DFT results

With r²SCAN, we obtain for ZrTaMo₄ (Cmmm, orthorhombic) a mean atomic volume of 16.9 Å^3/atom. With r²SCAN, we obtain for Au₄Ag₂Cd₃ (C2/m, monoclinic) (-2.4% biaxial strain in the (010) plane) a mean atomic volume of 18.6 Å^3/atom.